VTaNb2N4 (P-6m2), P-6m2 order with 9% unlike pairs by DFT (LDA) (remark: doubtful: it includes the strain energy of another functional's geometry) → energy relative to the P3m1 ordering with 9% unlike pairs -0.098 meV per atom